Computed values

## Si, germanium on a lattice site complexed with an interstitial lithium atom (Ge_{Si}–Liᵢ)
HSE06 hybrid DFT results
binding energy (energy cost of separating the pair) for p-type limit, EF = Ev: 0.02 eV
binding energy (energy cost of separating the pair) for EF = Ev + Eg/2: 0.02 eV
binding energy (energy cost of separating the pair) for n-type limit, EF = Ec: 0.02 eV
binding energy (energy cost of separating the pair) for neutral pair from neutral constituents: 0.02 eV

## orthorhombic ZnTmCsTe₃ (Cmcm), lithium incorporated on the zinc sublattice (LiZn), growth conditions most conducive to defect formation
r2SCAN+rVV10 with HSE06 band edges results
ΔHf (EF = E_VBM + Eg/2): -0.46 eV

## cubic Sc₃YO₆ (Ia3̄), magnesium incorporated on the yttrium sublattice (MgY)
DD-RSH-CAM results
E_ZPL (electron capture, initial charge 0): 5.24 eV
relaxation energy for electron capture in charge state 0: 1.58 eV
average phonon energy for electron capture in charge state 0: 56 meV
lower bound on the electron–phonon coupling strength (Huang–Rhys S) for electron capture at defect charge 0: 28.5
classical activation energy for non-radiative electron capture by a centre of charge 0: 2.11 eV
PL peak position for radiative electron capture by the 0 charge state: 3.66 eV

## tetragonal AlIn₂F₅ (I4mm)
r2SCAN+rVV10 results
calculated energy band gap: 3.0 eV

## Sr2ZnO3 (Pnma)
r2SCAN meta-GGA results
energy above hull (E_hull): 6 meV per atom
atomisation energy per atom: 4.80 eV per atom
ρ: 5.47 g cm⁻³

## Cd₀.₅Sr₀.₅CN₂ (R3̄m), randomly substituted solid solution
r2SCAN meta-GGA results
mean separation between nearest-neighbor cadmium and nitrogen atoms: 2.41 Å
mean separation between nearest-neighbor strontium and nitrogen atoms: 2.59 Å

## monoclinic RbBSe₃ (P2₁/c), antimony incorporated on the selenium sublattice (SbSe), at (0.44, 0.68, 0.68) on a 4e lattice site
r2SCAN+rVV10 with HSE06 band edges results
N_unpaired (q = +1): 0.00
N_unpaired (q = 0): 1
N_unpaired (q = -1): 0.00

## tetragonal CoFeSrGe₂ (I4̄m2), (101)-oriented surface, terminated by half a plane of Sr over Fe
r2SCAN meta-GGA results
E_vac − EF: 2.5 eV

## Y4N2S3 (Pnnm), O on N's site
r2SCAN with HSE06 band edges results
remark: further charges may be stable
donor ionization energy (0/1+): 0.05 eV

## tetragonal CrYO₄ (I4₁/amd), (101)-oriented surface, terminated by Y over 2 O
r2SCAN meta-GGA results
specific surface energy: 1.0 J m⁻²

## Ca3Ag4Ge4 (Immm), (001) surface, ending in half a plane of Ca over CaGe2
r2SCAN meta-GGA results
E_vac − EF: 2.5 eV

## monoclinic Sn₂P₂Se₆ (P2₁/c), nitrogen incorporated on the selenium sublattice (NSe), at (0.29, 0.7, 0.96) on a 4e lattice site
r2SCAN+rVV10 with HSE06 band edges results
remark: further charges may be stable
acceptor ionization energy (1-/0): 0.15 eV
(1-/0) CTL below the CBM: 1.56 eV